r2SCAN+rVV10 run on Na2SnS2 (space group Pnma) finished: density = 3.02 g/cm³, energy above competing phases = 52 meV/atom, cohesive energy = 3.36 eV/atom
DFT-r2SCAN run on Ag2MgGeS4 (space group I-4, no. 82) finished: lattice thermal conductivity in its best direction at 300 K by the Boltzmann equation in r2SCAN = 0.70 W/(m K)
DFT-r2SCAN run on Cs6GaSb3 (space group P2_1/m, no. 11) finished: density = 4.53 g/cm³, energy above competing phases = -53 meV/atom, cohesive energy = 2.06 eV/atom
DFT-r2SCAN run on BaTm2NiO5 (space group Pnma) finished: formation energy = -3.15 eV per atom
r2SCAN+rVV10 run on SnIrTe (space group P21/c) finished: net magnetic moment = 0.00 μB per atom
time-dependent r2SCAN run on Cr2SiO4 (space group Fddd, no. 70) finished: main peak of electron energy loss by TDDFT = 25.5 eV
DFT-r2SCAN run on Ra3Y4O9 (space group R32) finished: density = 6.98 g/cm³, energy above competing phases = -19 meV/atom, cohesive energy = 6.30 eV/atom
r2SCAN+rVV10 run on LaY3S6 (space group P2_1/m, no. 11) finished: lattice thermal conductivity in its best direction at 300 K by the Boltzmann equation in r2SCAN = 5.13 W/(m K)